Q: What does r2SCAN+rVV10 give for amorphous 30.5Ga2O3·25.8Ta2O5·43.8HfO2 (remark: a learned potential made the glass)?
A: The electronic dielectric constant is 3.98 and the static dielectric constant is 16.3.

Task: estimate the r2SCAN+rVV10 result for a-Si55C45 (ρ = 2.476 g/cm³) (remark: a learned potential made the glass).
Answer: Young's modulus 197.810 GPa, mean bond length 1.980 Å, formation energy 0.280 eV/atom and pressure -10.421 GPa